When Al3AsP2 (P3m1, no. 156) is calculated with PBEsol, the formation energy from the elements is -0.52 eV per atom.
When GeSi4 (R-3m, no. 166) is calculated with PBE, the cell parameter a is 3.902 Å, the unit cell dimension c is 47.78 Å, the calculated density is 2.925 g/cc and the average nearest-neighbor distance ⟨dNN⟩ is 2.375 Å.
We ran LDA on B4Cr (Pnnm, no. 58) and found that its electronic density of states near the Fermi level (within about 0.2 eV) is 0.082 states/eV per atom.
When B1 HfN is calculated with SevenNet-l3i5 (machine-learned potential), the formation energy from the elements is -1.79 eV per atom. As measured, it has a formation enthalpy of -88.2 kcal/mol (B1, 298 K).
We ran PBEsol on Ge2NbSi2Ti3 (Pmmm, no. 47) (+2.25% [001]/[010] shear strain) and found that its calculated bandgap energy is 0.00 eV.
We ran MACE-MPA-0 (machine-learned potential) on O2Si (Fddd, no. 70) and found that its formation energy from the elements is -2.96 eV per atom. As measured, O2Si (phase not stated) has a formation enthalpy of -217.7 kcal/mol (298 K, crystalline).
We ran PBEsol on Ag2AuCu2In7 (P2, no. 3) (-2% isotropic strain within the (001) plane) and found that its electronic density of states near the Fermi level (within about 0.4 eV) is 0.351 states/eV per atom and its mean in-plane stress (negative in compression) is -1.833 GPa.
When HfN2Zr (P-6m2, no. 187) (biaxially strained by +1.6% in the (0001) plane, cell otherwise fixed) is calculated with TPSS (remark: doubtful), the average vF is 4.775 10⁵ m/s.
We ran LDA on InGa2AlO6 (Cm) (+2% uniaxial strain along [001]) and found that its directionally averaged hole effective mass (harmonic mean) is 2.907 mₑ.
We ran MACE-MPA-0 (machine-learned potential) on Bi2FeNi (Cmmm, no. 65) (remark: without LO-TO splitting) and found that its maximum zone-center phonon frequency (no LO-TO splitting) is 171 cm⁻¹.
We ran PBE on OSeZr (F-43m, no. 216) and found that its atomic volume is 18.0 Å3/atom.
We ran GW (G0W0@PBE) on As5Ga4In (I-4, no. 82) and found that its calculated min. direct gap is 0.959 eV. When Ga0.8In0.2As (alloy, F-43m) is measured, the band gap is 1.13 eV (film, 300 K, direct, epitaxial single crystal on (100) GaAs, n = 1e17 to 1e18 cm-3, electroreflectance).